{"compound": "Mg2GaAl3O8", "space_group": "C2/m", "system": "-1.6% biaxial strain in the (100) plane", "method": "LDA", "remark": "doubtful", "hole conductivity effective mass (directional harmonic mean) [m₀]": 1.672}
{"compound": "Sr2TiSnO6", "space_group": "I4/m, No. 87", "system": "uniaxial strain ∥ [001]: +3%, transverse dimensions constant", "method": "SevenNet-l3i5 (machine-learned potential)", "strain energy [meV atom⁻¹]": 9.274, "uniaxial stress (tension positive) [GPa]": 7.230}
{"compound": "Mg2ZnO3", "space_group": "P-6m2, No. 187", "system": "uniaxial strain ε = +1.2% along [1-100]", "method": "GGA-PBEsol", "strain energy [meV atom⁻¹]": 0.475, "uniaxial stress (tension positive) [GPa]": 1.100}
{"compound": "hafnium(IV) oxide", "space_group": "P42/nmc, No. 137", "system": "under biaxial strain of +1.5% in the (001) plane", "method": "LDA", "remark": "without LO-TO splitting", "highest phonon wavenumber at q = 0 (without LO–TO splitting) [cm^-1]": 674, "observed": "unstrained HfO2 (monoclinic, P21/c): highest zone-centre phonon 774 cm⁻¹ (highest Raman-active mode, Raman spectroscopy)"}